When Ba₃SrO₃ in R3m is calculated with DFT (PBEsol), the transverse speed of sound in a polycrystal is 1.587 km/s and the elastic Debye temperature is 172.5 K.

When the (0 1 0) facet of Sc₇Co₂Se₂ in Imm2 (13.8 Å film) is calculated with hybrid DFT (HSE06), the calculated band gap is 0.0 eV.

We ran DFT (r2SCAN) on the (11-20) facet of PtPdSi₄ in R-3m (4.1 Å film) and found that its surface energy is 1.1 J/m².

When a S dopant on a Se site (3-fold site) in BiSb₅Se₂Te₇ in P3m1 (1 in 6) is calculated with HSE06+D3(BJ) (remark: doubtful: it includes the strain energy of another functional's geometry), the substitution energy is 0.0 eV.

When MnCo₄ in I4/m is calculated with PBEsol+DMFT, the largest lasting moment of a d shell in the paramagnet is 2.983 μB and the largest instantaneous moment of a d shell is 3.319 μB.

When the (1 1 0) facet of Cs₂Zn₂STe₂ in C2/m (8.2 Å film) is calculated with hybrid DFT (HSE06), the calculated band gap is 3.0 eV.

We ran r2SCAN+D3(BJ)-ATM on neutral interstitial H in Cd₃Zn₂S₂Te₃ in Cm (30-atom cell, from the pure elements) and found that its defect formation energy is 1.2 eV.

When the (0 1 0) facet of RbAuSeS₂ in C2/c (12.4 Å film) is calculated with DFT (r2SCAN), the electron affinity is 2.6 eV.

When neutral antisite Te on the In sublattice (site 1 of 2) in La₂YIn₃Te₆ in C2/m (36-atom cell) is calculated with hybrid DFT (HSE06), the calculated widest gap near the Fermi level is 0.600 eV and the calculated gap between filled and empty levels is 0.000 eV.

We ran hybrid DFT (HSE06) on a neutral vacant In site in Ag₅InSn in C2/c (28-atom cell) and found that its density of states within about 0.4 eV of the Fermi level is 0.242 states/eV per atom.

We ran r2SCAN+D3(BJ)-ATM on the (1 1 0) facet of Cu₂SnSSe₂ in Cmc2₁ (17.6 Å film) and found that its ionization potential is 5.2 eV.

When Ti₄Ni₅Ag₃Al₄ in P-43m is calculated with DFT (r2SCAN), the density is 6.804 g/cm³, the mean distance to the nearest neighbour is 2.566 Å, the lattice constant a is 6.070 Å, the mean distance from Ag to its 8 nearest neighbours is 2.663 Å and the mean distance from Ni to its 8 nearest neighbours is 2.611 Å.

When the (1 0 0) facet of Cs₂ReFBr₅ in I4mm (11.2 Å film) is calculated with DFT (r2SCAN) (remark: not the ground state), the net moment is 0.3 μB per atom.

When W₆IrCo in Pm-3 is calculated with DFT (PBEsol), the density of states within about 0.4 eV of the Fermi level is 1.083 states/eV per atom, the spin polarisation near the Fermi level is -3.27 % and the largest spin moment on one atom is 0.472 μB.

We ran r2SCAN+SOC on a neutral vacant Hf site (site 3 of 3) in Hf₃Nb₃TiC₇ in Cm (42-atom cell, from the pure elements) (remark: doubtful: it includes the strain energy of another functional's geometry) and found that its defect formation energy is 8.0 eV.

We ran WC on a neutral vacant Nb site (4-fold site) in Nb₅Si₂P in Fmmm (32-atom cell, from the pure elements) (remark: doubtful: it includes the strain energy of another functional's geometry) and found that its defect formation energy is 2.1 eV.

We ran HSE03+SOC on the (1 1 0) facet of TaNiAl₂ in P4/mmm (8.0 Å film) (remark: doubtful: it includes the strain energy of another functional's geometry) and found that its surface energy is 2.0 J/m².

When a 2D sheet of ordered WSe₀.₅Te₁.₅ in P2₁/m (2 layers) is calculated with GW (G₀W₀@PBEsol), the calculated band gap is 1.5 eV.

We ran hybrid DFT (HSE06) on the (0 0 1) facet of Zr₈Au in I4/mmm (6.3 Å film) (remark: doubtful: it includes the strain energy of another functional's geometry) and found that its surface energy is 1.5 J/m².

When a neutral vacant S site (site 3 of 3) in Y₈S₇ in I4/mmm (30-atom cell, S-rich) is calculated with DFT (PBEsol), the defect formation energy is 4.3 eV.

When a Cs dopant on a Ba site in Ba₂Mg₃Ag in R-3m (1 in 8) is calculated with SOGGA, the density of states within about 0.4 eV of the Fermi level is 0.845 states/eV per atom.

We ran OFR2 on neutral antisite Ni on the Se sublattice in NiSe₂V₂O₁₀ in P-1 (30-atom cell, from the pure elements) (remark: doubtful: it includes the strain energy of another functional's geometry) and found that its defect formation energy is 1.6 eV.

When the (1 0 0) facet of La₃Ni₇Cu₂ in C2/m (4.1 Å film) is calculated with hybrid DFT (HSE06), the calculated band gap is 0.0 eV.

When MnFeCo₃PtNi₂ in P2/m is calculated with AM05, the density of states within about 0.4 eV of the Fermi level is 1.187 states/eV per atom, the spin polarisation near the Fermi level is -30.91 % and the largest spin moment on one atom is 3.202 μB.